Calculations on W3MoO12 [P4] (+2% biaxial strain in the (001) plane, other dimensions held) with PET-OMAD-S (machine-learned potential) yield an energy relative to the unstrained cell of 5.560 meV/atom and a mean in-plane stress, positive in tension of 4.086 GPa.
Calculations on Sr$_{2}$TiN$_{2}$Br$_{2}$ [I4/mmm, No. 139] (+1.6% uniaxial strain along [001]) with DFT-PBE yield an energy relative to the unstrained cell of 0.114 meV/atom and a uniaxial stress, positive in tension of 0.111 GPa.